With DFT-PBEsol, we obtain for the neutral Va_As defect (4-fold site) in As2 Ba1 Pt2 in I4/mmm (30-atom host supercell) a D(E) averaged from about 0.4 eV below to about 0.4 eV above EF of 0.456 states/eV per atom. Calculations on Ag1 Au3 Ba2 Ga4 in C222 with DFT-HSE06 yield a D(E) averaged from about 0.4 eV below to about 0.4 eV above EF of 0.460 states/eV per atom. Calculations on the neutral Va_Pd defect in Be12 Pd1 in I4/mmm (52-atom host supercell) with DFT-HSE06 yield a D(E) averaged from about 0.4 eV below to about 0.4 eV above EF of 0.145 states/eV per atom. Calculations on the neutral Va_S defect (site 4 of 4) in Mo2 S8 W1 Zr1 in P6̄m2 (36-atom host supercell) with DFT (LDA) yield a D(E) averaged from about 0.4 eV below to about 0.4 eV above EF of 0.207 states/eV per atom. Calculations on Nb1 Rh1 in P2/m with DFT-HSE06 yield a D(E) averaged from about 0.4 eV below to about 0.4 eV above EF of 0.743 states/eV per atom. Calculations on 4H(a)-TaSe₂ with DFT-r2SCAN yield a D(E) averaged from about 0.4 eV below to about 0.4 eV above EF of 0.637 states/eV per atom. Calculations on the neutral Va_Pt defect (site 2 of 5) in Pt5 Se7 Te3 in P3m1 (45-atom host supercell) with r2SCAN+D3(BJ) yield a D(E) averaged from about 0.4 eV below to about 0.4 eV above EF of 0.277 states/eV per atom. Calculations on B3 Ti2 in Cmcm with optPBE-vdW yield a D(E) averaged from about 0.4 eV below to about 0.4 eV above EF of 0.359 states/eV per atom. Calculations on the neutral Va_S defect (next to 2 Sn and 1 V) in Pt1 S6 Sn1 V1 in Cm (27-atom host supercell) with rVV10 yield a D(E) averaged from about 0.4 eV below to about 0.4 eV above EF of 0.368 states/eV per atom, a spin polarisation of the electronic states near the Fermi level of 59.71 %, a total spin magnetic moment of the cell of 4.994 Bohr magnetons and a max. atomic spin moment ms of 1.616 Bohr magnetons. Calculations on the neutral Va_Cr defect in Cr1 Fe3 V4 in P4/mmm (32-atom host supercell) with DFT-PBEsol yield a D(E) averaged from about 0.4 eV below to about 0.4 eV above EF of 1.175 states/eV per atom, a spin polarisation of the electronic states near the Fermi level of 27.30 % and a max. atomic spin moment ms of 0.923 Bohr magnetons. With r2SCAN+D3(BJ), we obtain for VPt3S3Se5 in Cm a D(E) averaged from about 0.4 eV below to about 0.4 eV above EF of 0.278 states/eV per atom, a spin polarisation of the electronic states near the Fermi level of 52.69 % and a max. atomic spin moment ms of 1.402 Bohr magnetons. Calculations on the I_Te defect (4-fold site) in Rh3 Te8 in R3̄ (substitution level 1/24) with DFT-HSE06 yield a D(E) averaged from about 0.4 eV below to about 0.4 eV above EF of 0.215 states/eV per atom.